First-principles data

ScInS3, 2D slab; HSE06 hybrid DFT; electron affinity: 4.08 eV
HfSeHBr (space group R3m), sheet, 2 layers; r²SCAN+D3(BJ) (remark: doubtful); electron affinity: 5.18 eV
rhombohedral LaBiO3 (space group R-3), (0001) face, thickness t = 9.9 Å; MS0; electron affinity: 0.64 eV
cubic K2LaO6At (space group Fm-3m), (110) face, thickness t = 9.2 Å; TASK; electron affinity: 4.67 eV